DFT results

[DFT-LDA] intermetallic TiMo (space group Cmmm): average DOS within approximately ±0.2 eV of the Fermi level = 1.086 states/eV per atom, average electron speed at the Fermi level = 4.855 10⁵ m/s
[DFT (PBEsol)] CuSnO2 (space group Imma), -1% biaxial strain in the (100) plane: average DOS within approximately ±0.2 eV of the Fermi level = 0.463 states/eV per atom, degree of spin polarisation around EF = 12.28 %, largest on-site spin moment = 0.154 μB, strain energy per atom = 1.423 meV atom⁻¹, mean in-plane stress (negative in compression) = -1.077 GPa
[revPBE] PtIrSi (space group F-43m): average DOS within approximately ±0.2 eV of the Fermi level = 0.292 states/eV per atom, average electron speed at the Fermi level = 10.57 10⁵ m/s
[LAK] MgSiPAs (space group R3m), (0001) in-plane biaxial strain of +1.5%: average DOS within approximately ±0.2 eV of the Fermi level = 0.145 states/eV per atom, strain energy per atom = 3.877 meV atom⁻¹, mean in-plane stress (negative in compression) = 1.805 GPa
[RPBE] Mn2Fe2PtNi5 (space group P4mm), +1% uniaxial strain along [001], other dimensions held: average DOS within approximately ±0.2 eV of the Fermi level = 0.976 states/eV per atom, degree of spin polarisation around EF = -48.37 %, largest on-site spin moment = 3.486 μB
[r2SCAN meta-GGA] 1T-PtSe₂ (space group P-3m1), 0.5 GPa: average DOS within approximately ±0.2 eV of the Fermi level = 0.195 states/eV per atom
[DFT (PBE)] Li2O3 (space group Pn-3m), on the lattice of Ag2O3 (remark: doubtful): average DOS within approximately ±0.2 eV of the Fermi level = 0.786 states/eV per atom
[DFT-LDA] rhombohedral BaBiO₃: average DOS within approximately ±0.2 eV of the Fermi level = 0.073 states/eV per atom
[DFT (PBEsol)] Ba₂RuTaO₆ (barium ruthenium tantalum oxide) (space group P4/mmm): average DOS within approximately ±0.2 eV of the Fermi level = 0.306 states/eV per atom, degree of spin polarisation around EF = -29.76 %, largest on-site spin moment = 0.772 μB
[DFT (PBEsol)] intermetallic MnFePd₃Ni₃ (space group P-4m2), (001) biaxial strain, ε∥ = +1%, ε⊥ = 0: average DOS within approximately ±0.2 eV of the Fermi level = 0.690 states/eV per atom, degree of spin polarisation around EF = -41.58 %, largest on-site spin moment = 3.718 μB, strain energy per atom = 3.048 meV atom⁻¹, mean in-plane stress (negative in compression) = 4.026 GPa
[DFT (PBEsol)] intermetallic TaWMo₂ (space group P2/m): average DOS within approximately ±0.2 eV of the Fermi level = 0.413 states/eV per atom, average electron speed at the Fermi level = 7.367 10⁵ m/s
[DFT (PBEsol)] intermetallic NbRu (space group P4/mmm), uniaxial strain ∥ [110]: +1.2%: average DOS within approximately ±0.2 eV of the Fermi level = 1.163 states/eV per atom, average electron speed at the Fermi level = 4.615 10⁵ m/s, uniaxial stress σ (positive in tension) = 1.990 GPa
[DFT (PBE)] LiRuP (space group P-62m): average DOS within approximately ±0.2 eV of the Fermi level = 0.284 states/eV per atom
[DFT (PBEsol)] CaMgHfGe₂ (calcium magnesium hafnium germanide) (space group Cmmm), (001) biaxial strain, ε∥ = +2%, ε⊥ = 0: average DOS within approximately ±0.2 eV of the Fermi level = 0.313 states/eV per atom, strain energy per atom = 8.654 meV atom⁻¹, mean in-plane stress (negative in compression) = 3.309 GPa
[DFT (PBE)] intermetallic Fe₂PtNi (space group P2/m), (001) in-plane biaxial strain of -1.5%: average DOS within approximately ±0.2 eV of the Fermi level = 0.841 states/eV per atom, average electron speed at the Fermi level = 3.251 10⁵ m/s, degree of spin polarisation around EF = -52.46 %, largest on-site spin moment = 2.786 μB, strain energy per atom = 7.650 meV atom⁻¹, mean in-plane stress (negative in compression) = -6.654 GPa
[DFT-LDA] Pb2CdSn2Te5 (space group P4mm) (remark: doubtful): average DOS within approximately ±0.2 eV of the Fermi level = 0.306 states/eV per atom